First-principles data

1. InAl₇N₈ [Cm], Br_N, chemically ordered alloy, 2a site, 4 Al neighbors, mean bond length 1.94 Å: r2SCAN minimum Br–Al interatomic distance in charge state +2 2.40 angstrom, bromine displacement from the lattice site in the +2 charge state 0.09 angstrom